[rev-vdW-DF2//r²SCAN+rVV10] a-SiO2 with a free-OH surface coverage of 1.4 groups/nm², etch step (*O)3Si(OH) + HF(g) + H2O(g) → (*O)3SiF + H2O(g) + H2O(g) (HF replacing OH, with H2O as the proton's relay), at the Si that starts bonded to O at 1.62, O at 1.63, O at 1.65 and O at 1.66 Å, whose 1.62 Å bond breaks, 1.45 nm² cell (remark: r2SCAN+rVV10 missed its lab check on barriers; one patch of a glass that a learned potential made; one site of one small amorphous model; the surface is metastable, as it has a lower form): barrier height ΔE‡ above the adsorbed pre-reaction complex = 0.66 eV, E(TS) − E(separated reactants) = -0.58 eV, reverse barrier from the adsorbed products = 0.47 eV, overall activation energy (maximum energy rise from any state to any later state, desorption included) = 0.87 eV
[r²SCAN+rVV10] clean germanium (001) surface with a 2×1 reconstruction, reaction SnCl2(g) → SnCl2* (addition to dangling bonds; the Sn atom bridges the two sites) at neighbouring atoms of two dimers in one row (bare Ge and bare Ge), 2.56 nm² cell (remark: this method missed its lab check on barriers; a barrierless path may exist; a lower path may exist; the saddle may be that of another motion): ΔE‡ (from the adsorbed state) = 0.53 eV, apparent activation energy (TS relative to the separated reactants) = -1.61 eV
[rev-vdW-DF2//r²SCAN+rVV10] (001)-oriented Si with an otherwise H-saturated 2×1 surface reconstruction, reaction SnH3* + H* → SnH2* + H2(g) (elimination from an adsorbed fragment; the group's H leaves with the other site's H) at the two atoms of one dimer (Si-SnH3 and Si-H), 2.36 nm² cell (remark: not checked against measurements; its electronic state is in doubt): activation energy E_a = 1.89 eV, overall activation energy (maximum energy increase from any state to any later state, including desorption) = 1.96 eV